Computed values

Calculations on an In atom (bonded to 5 O; 3.84 Å from the defect) at an O vacancy (charge 0; the missing O was bonded to 2 In and 1 Ga; nearest metals Ga at 1.9 Å, In at 1.9 Å, In at 2.4 Å, Zn at 3.3 Å and Zn at 3.4 Å) in low-density amorphous structure of InGaZnO4 at 4.75 grams per cubic centimetre with r²SCAN (remark: not checked against measurements; a learned potential made the glass; the structure isn't a minimum in HSE06; with the core hole its sign may differ) yield an initial-state In 1s binding energy relative to the average for indium in the defect-free film of 0.31 eV and an In 1s BE shift (initial state only, same atom, defective minus pristine) of 0.33 eV.